DFT results

| crystal | case | functional | remark | ground-state IAO charge of C [e] |
|---|---|---|---|---|
| SiO2 on the polar faces of 4H-SiC | C atom (bonded to 4 Si at 1.90 to 2.03 Å; 1.2 Å from the defect's centre; 0.5 Å into the 4H-SiC from the interface at the C face (000-1) of 4H-SiC) at an O vacancy (charge 0; 0.7 Å into the amorphous SiO2 from the interface at the C face (000-1) of 4H-SiC) in a stack | DFT-HSE06 | one small model of the interface | -1.04 |